Simulation summary

Formula  Space group  Method  Result
CsPbPdF6  Imma, #74  HSE06  magnitude of the largest Pd magnetic moment within atomic spheres 0.61 μB
ScFe2BP  I4mm, #107  r2SCAN  Sc 3d projected DOS at the Fermi level (states/eV per Sc atom) 0.46; Fe 3d projected DOS at the Fermi level (states/eV per Fe atom) 0.56; B 2p projected DOS at the Fermi level (states/eV per B atom) 0.23; P 3p projected DOS at the Fermi level (states/eV per P atom) 0.10
Gd7CoI12  P1  r2SCAN+rVV10  effective mass of holes at 4° to the bc-plane normal 2.5 m₀; hole effective mass along a direction 12° from [011] 4.8 m₀; hole effective mass along a direction 11° from [01−1] 5.9 m₀
CsZrF5  P4/mmm  r2SCAN  occupation n_5p per Cs atom 6.0; barycentre of the filled part of the Cs 5p band referenced to the valence band edge Ev -3.80 eV; occupation n_4d per Zr atom 1.5; barycentre of the filled part of the Zr 4d band referenced to the valence band edge Ev -2.36 eV; occupation n_2p per F atom 5.6; barycentre of the filled part of the F 2p band referenced to the valence band edge Ev -1.34 eV
Ca2Ir2GaGe3  Cm  r2SCAN  EFG tensor eigenvalue Vzz for Ga 8.61 ×10²¹ V/m²; EFG asymmetry parameter η at the Ga site 0.03; modulus of the gallium nuclear quadrupole coupling e²Qq/h 35.6 MHz; highest zero-field quadrupole resonance frequency of the Ga nuclei 17.8 MHz
C3H7MnNO7  P2_12_12_1, #19  r2SCAN+U+rVV10  largest on-site spin moment (sphere-integrated) 4.24 μB; average spin splitting within 1 eV below the valence band maximum 0.007 eV; average spin splitting within 1 eV above the conduction band minimum 0.008 eV; energy of the most stable non-altermagnetic spin configuration with respect to the most stable altermagnetic one 0.5 meV per magnetic atom
Sb2O2(Se2O5)(SeO3)2  Pc, #7  r2SCAN shifted to the HSE06 gap  index of refraction at 589 nm for light polarized 8° from the c-axis 1.97; refractive index at 589 nm for light polarized along b 1.97; 589 nm index of refraction with vibration direction approximately normal to (100) 2.04
TaNb2Sb  P4_2/mmc, #131  r2SCAN  ΔEf -0.30 eV per atom